Calculated properties

formula & case & method & remark & vertical level above the valence band of monoclinic ZrO2, charge +1 to 0 [eV] & reorganisation energy released in charge state 0 after vertical charge transition from +1 [eV] & vertical level above the valence band of monoclinic ZrO2, charge 0 to +1 [eV] & reorganisation energy released in charge state +1 after vertical charge transition from 0 [eV] & ΔQ = (Σ m_i ΔR_i²)^½ between charge states +1 and 0 [amu^½ Å] \\
\hline
O vacancy near the monoclinic-ZrO2(001)/amorphous-SiO2 interface & 5.9 Å into monoclinic ZrO2 from interface 1, site bonded to 3 Zr & HSE & one site in one model; this method missed its lab check & 4.96 & 0.90 & 3.04 & 1.02 & 2.9 \\